DFT results

hybrid DFT (HSE06) gives N on O's site next to a vacancy of O in monoclinic ZrO2 (P21/c) (charge 0, spin 1/2, on the O site with 4 Zr at a mean 2.21 Å and the O site with 3 Zr at a mean 2.09 Å, about C1 symmetry, nucleus: Zr with 7 O at 2.06 to 2.28 Å, 3.39 Å from the atom with the most spin) a Voronoi spin population of the atom of 0.006 electrons, an integrated s spin density inside the atomic PAW sphere of 0.002 electrons and a d-orbital spin population in the atom's PAW sphere of 0.005 electrons.

PBEsol on HSE06 geometries gives a vacancy–hydrogen defect pair (V_Si–H_i) in diamond cubic elemental silicon (Fd-3m, #227) (charge -1, spin 1, about C3v symmetry, nucleus: Si with 4 Si at 2.36 to 2.37 Å, 2.37 Å from the atom with the most spin, mean of 6 alike) (remark: the ground state is unsure) a Voronoi spin population of the atom of 0.047 electrons.

DD-PBE0 on HSE06 geometries predicts that Ni on Si's site in 4H-SiC (P63mc) (4H polytype, charge -2, spin 1, on the hexagonal site of Si, about C3v symmetry, nucleus: Si with 4 C at 1.81 to 1.91 Å, 3.05 Å from the atom with the most spin, mean of 3 alike) has a Voronoi spin population of the atom of 0.008 electrons.

r2SCAN on HSE06 geometries gives an arsenic–oxygen defect pair (As_Si–O_i) in alpha-quartz silicon(IV) oxide (P3221, #154) (charge 0, spin 1/2, about C1 symmetry, nucleus: Si with 4 O at 1.60 to 1.61 Å, 3.57 Å from the atom with the most spin) a Voronoi spin population of the atom of 0.000 electrons.

r2SCAN on HSE06 geometries gives C on Si's site next to C on Si's site in β-Si3N4 (P63/m) (charge +1, spin 1/2, about Cs symmetry, nucleus: N with 1 C at 1.53 Å and 2 Si at 1.76 to 1.77 Å, 2.41 Å from the atom with the most spin, mean of 2 alike) a Voronoi spin population of the atom of 0.039 electrons.

r2SCAN on HSE06 geometries predicts that a boron–vacancy defect pair (BAl–VAl) in 2H-aluminium nitride (charge 0, spin 3/2, about C1 symmetry, nucleus: Al with 4 N at 1.86 to 1.91 Å, 5.28 Å from the atom with the most spin) has a Voronoi spin population of the atom of -0.002 electrons.

hybrid DFT (HSE06) gives interstitial oxygen (O_i) in monoclinic hafnium(IV) oxide (charge +1, spin 1/2, about C1 symmetry, nucleus: Hf with 7 O at 2.04 to 2.29 Å, 3.58 Å from the atom with the most spin) a Voronoi spin population of the atom of -0.003 electrons and a d-orbital spin population in the atom's PAW sphere of -0.003 electrons.

PBEsol on HSE06 geometries predicts that a hafnium vacancy (VHf) in zircon-type hafnium(IV) silicate (charge +1, spin 1/2, about C1 symmetry, nucleus: Si with 4 O at 1.60 to 1.70 Å, 1.7 Å from the atom with the most spin) (remark: the state is in doubt) has a Voronoi spin population of the atom of -0.006 electrons.

r2SCAN on HSE06 geometries gives a carbon–vacancy defect pair (CN–VO) in sinoite (disilicon dinitride oxide) (charge +2, spin 1/2, about C1 symmetry, nucleus: Si with 1 O at 1.61 Å, 2 N at 1.70 to 1.75 Å and 1 C at 1.80 Å, 1.8 Å from the atom with the most spin) a Voronoi spin population of the atom of 0.011 electrons.

r2SCAN on HSE06 geometries predicts that a hydrogen–hydrogen defect pair (H_i–H_i) in rutile (titanium(IV) oxide) (charge 0, spin 1, about C1 symmetry, nucleus: O with 3 Ti at 1.88 to 2.03 Å, 2.03 Å from the atom with the most spin) has a Voronoi spin population of the atom of 0.009 electrons.

hybrid DFT (HSE06) gives a fluorine–fluorine defect pair (F_O–F_i) in cubic diindium trioxide (charge +1, spin 1/2, about C1 symmetry, nucleus: F with 3 In at 2.12 to 2.28 Å and 1 F at 2.41 Å, part of the defect, 4.31 Å from the atom with the most spin) a Voronoi spin population of the atom of 0.000 electrons.

hybrid DFT (HSE06) gives a vacancy–hydrogen defect pair (V_As–H_i) in zinc-blende gallium monoarsenide (F-43m, #216) (charge -1, spin 1/2, about C1 symmetry, nucleus: Ga with 3 As at 2.48 to 2.50 Å and 1 H at 2.56 Å, with the most spin) (remark: this charge is never the stable one) a Voronoi spin population of the atom of 0.360 electrons, an integrated s spin density inside the atomic PAW sphere of 0.144 electrons, a p-orbital spin population in the atom's PAW sphere of 0.171 electrons and a d-orbital spin population in the atom's PAW sphere of -0.001 electrons.